Computed values

Q: What does r2SCAN meta-GGA give for NbSiC2 (P3m1) (+2% biaxial strain in the (0001) plane, other dimensions held)?
A: The average nearest-neighbor distance ⟨dNN⟩ is 1.981 Å, the shortest C–X distance (X in the first shell) is 1.884 Å and the first-shell C bond distance (max.) is 2.197 Å.

Task: estimate the r2SCAN meta-GGA result for Pt2CuAl5 (Pm) (+3% biaxial strain in the (010) plane, other dimensions held).
Answer: average nearest-neighbor distance ⟨dNN⟩ 2.618 Å, shortest Cu–X distance (X in the first shell) 2.673 Å and first-shell Cu bond distance (max.) 3.018 Å

Task: estimate the DFT (PBE) result for CsInCl₂ (Cmcm, orthorhombic) ([100]–[001] shear strain: +4.5%).
Answer: average nearest-neighbor distance ⟨dNN⟩ 3.171 Å, shortest Cl–X distance (X in the first shell) 3.009 Å and first-shell Cl bond distance (max.) 3.565 Å

Task: estimate the DFT (PBEsol) result for Cs₃BiSbBr₉ (P3m1, trigonal) ([112̄0]–[11̄00] shear strain: +1.12%).
Answer: average nearest-neighbor distance ⟨dNN⟩ 3.002 Å, shortest Sb–X distance (X in the first shell) 2.653 Å and first-shell Sb bond distance (max.) 2.925 Å